Calculated properties

1. Hg₇Se₅Te₂ [R3m], +1.5% biaxial strain in the (0001) plane, other dimensions held: PET-OMAD-S+D3(BJ) (machine-learned potential) E_strain 4.515 meV per atom, average in-plane stress (tensile positive) 1.590 GPa
2. triiron silicide [Fm3̄m], -2.4% uniaxial strain along [001]: PET-OMat-S (machine-learned potential) E_strain 3.353 meV per atom, uniaxial stress σ (positive in tension) -4.122 GPa
3. Hf₃Ga₂ [P4/mbm], +3% biaxial strain in the (001) plane: PBEsol (remark: doubtful) E_strain 6.319 meV per atom
4. stannite-type copper cadmium tin selenide, -1% uniaxial strain along [100]: PBEsol E_strain 0.267 meV per atom, uniaxial stress σ (positive in tension) -0.334 GPa
5. Fe₆Co₂Pt₃Ni [Amm2], +2.25% biaxial strain in the (100) plane, other dimensions held: EAM (force field) E_strain 12.53 meV per atom, average in-plane stress (tensile positive) 7.155 GPa
6. Ta2CoIrGe2 [Pmc21], -1.2% biaxial strain in the (100) plane: r2SCAN E_strain 4.810 meV per atom, average in-plane stress (tensile positive) -4.356 GPa
7. Ag₆Ge₂O₇ [P2₁], -2% uniaxial strain along [001]: r2SCAN E_strain 0.501 meV per atom, uniaxial stress σ (positive in tension) -0.566 GPa
8. FeIr₄In₃ [P4/mmm], -1.2% biaxial strain in the (001) plane: MACE-MPA-0 (machine-learned potential) E_strain 1.056 meV per atom, average in-plane stress (tensile positive) -0.956 GPa
9. Ag5Te2Se [C2/c], +1.2% biaxial strain in the (001) plane: r2SCAN E_strain 1.267 meV per atom, average in-plane stress (tensile positive) 0.656 GPa
10. Mo₃S₂Se₄ [Cm], +2.25% biaxial strain in the (001) plane: rev-vdW-DF2 E_strain 6.559 meV per atom, average in-plane stress (tensile positive) 2.405 GPa
11. CuAlSiTe₄ [I4̄], -3% biaxial strain in the (001) plane, other dimensions held: PET-OMAD-S (machine-learned potential) E_strain 11.90 meV per atom, average in-plane stress (tensile positive) -2.402 GPa
12. kesterite-type CZTSe, +3% shear strain between [100] and [001]: r2SCAN E_strain 2.451 meV per atom, σ_shear 1.125 GPa
13. Nb₄Al₃ [I4/mmm], +1.5% biaxial strain in the (001) plane: PET-OMat-S (machine-learned potential) E_strain 5.575 meV per atom, average in-plane stress (tensile positive) 3.362 GPa
14. AuGeSb [F4̄3m], +2% uniaxial strain along [110]: MACE-MPA-0 (machine-learned potential) E_strain 0.400 meV per atom, uniaxial stress σ (positive in tension) 0.247 GPa
15. GeSi₂O₆ [C222], -1.6% biaxial strain in the (001) plane: r2SCAN E_strain 3.104 meV per atom, average in-plane stress (tensile positive) -2.039 GPa
16. Ga₈Se₅S₃ [P3m1], -1% biaxial strain in the (0001) plane: rev-vdW-DF2 E_strain 1.991 meV per atom, average in-plane stress (tensile positive) -1.212 GPa